With DFT-PBEsol, we obtain for ordered Cd0.8Zn0.2Se (I-4m2) (remark: doubtful) an ε_s of 11.
Calculations on double perovskite Sr2AlTaO6 (Fm-3m) with DFT-PBEsol yield an ε_s of 26. When it is measured, the static permittivity is 11.78 (cubic, ordered).
With DFT-PBEsol, we obtain for In2Al4P3As3 (P3m1) an ε_s of 12.
With DFT-r2SCAN, we obtain for B1 CaO (uniaxially strained by +1.6% along [110]) an ε_s of 14. In the lab, unstrained CaO (Fm-3m) shows a static permittivity of 11.8 (283 K, at 2 MHz).
With DFT-PBEsol, we obtain for LiO (C2/m) an ε_s of 7.
With DFT-PBEsol, we obtain for Ba3Ti2SnO9 (P-3m1) (remark: doubtful: two programs disagree under PBEsol) an ε_s of 159.
Calculations on CaMgO2 (Pmmn) with DFT-r2SCAN yield an ε_s of 27.
With DFT-r2SCAN, we obtain for AgAlTeSe (I212121) an ε_s of 9.
With r2SCAN+D3(BJ), we obtain for LiZn2AlSe4 (I-4) an ε_s of 8.
Calculations on CsK4CuO2Se (P4/mmm) (uniaxially strained by -1.5% along [001]) with DFT-PBEsol (remark: doubtful) yield an ε_s of 9.
With DFT-PBEsol, we obtain for TiFeTe (F-43m) an ε_s of 37.
With r2SCAN+D3(BJ), we obtain for In2Al4P5As (P3m1) an ε_s of 10.
With DFT-r2SCAN, we obtain for β-Al2TiO5 (Cmcm) (-1% uniaxial strain along [001]) an ε_s of 13.
With r2SCAN+D3(BJ)-ATM, we obtain for CsNaMgO2 (C2/c) an ε_s of 10.
With DFT-r2SCAN, we obtain for Rb2SnCl6 (R-3) an ε_s of 6.
With DFT-r2SCAN, we obtain for Sr2MgSb2 (Cmc21) an ε_s of 14.
Calculations on SrH4O2BrCl (Cm) with DFT-PBEsol yield an ε_s of 5.
Calculations on InPS3Se (P1) (uniaxially strained by +1.5% along [001]) with DFT-PBEsol yield an ε_s of 10.
With DFT-PBEsol, we obtain for SrSnO3 (Cmcm) (+0.8% uniaxial strain along [100]) an ε_s of 13. As measured, unstrained SrSnO3 (perovskite, Pnma) has a static permittivity of 18 (ceramic, 293 K, at 1 MHz).
Calculations on Sr4SnSe5 (R-3m) with DFT-PBEsol yield an ε_s of 21.
With r2SCAN+D3(BJ)-ATM, we obtain for Na2PdPtP2S8 (Fmmm) an ε_s of 8.
Calculations on Mg2SiO4 (P-3m1) (uniaxially strained by -1.2% along [1-100]) with DFT-PBEsol yield an ε_s of 8. Experimentally, unstrained Mg2SiO4 (forsterite, Pnma) has a static permittivity of 6.2 (at 1 MHz).
With DFT-r2SCAN, we obtain for CsRbV2N4 (F-43m) (remark: doubtful) an ε_s of 52.
With DFT-r2SCAN, we obtain for Mg3SnSe4 (I-42m) an ε_s of 10.
With DFT-r2SCAN, we obtain for RbTlS (P3m1) an ε_s of 10.
Calculations on LaBi2O4Br (P4/mmm) (+1.6% uniaxial strain along [100], other dimensions held) with r2SCAN+D3(BJ)-ATM yield an ε_s of 37.
Calculations on LiKAl2S4 (I-4) with DFT-PBEsol yield an ε_s of 9.
With DFT-PBEsol, we obtain for Li3Zr3PdPt2Ga3 (Imm2) (remark: doubtful) an ε_s of 26.
Calculations on RbLiCdO2 (C2/m) (+3% biaxial strain in the (001) plane, other dimensions held) with DFT-r2SCAN yield an ε_s of 10.
Calculations on ScPdAs (F-43m) with DFT-PBEsol (remark: doubtful) yield an ε_s of 22.
With DFT-PBEsol, we obtain for La2Tl2SSe3 (P3m1) (fixed Y2Tl2SSe3 cell) an ε_s of 19.
With DFT-PBEsol, we obtain for ordered Zn0.75Cd0.25O2 (R-3) an ε_s of 11.